Calculated properties

r2SCAN meta-GGA predicts that the (1 1 0) face of PdHf$_{4}$ (space group I4/mmm, #139) (d$_{slab}$ = 6.8 Å) has a mean nearest-neighbor separation of 2.862 Å, a slab thickness d between the centres of the outermost atoms of 4.383 Å and a minimum nearest-neighbour distance of 2.759 Å.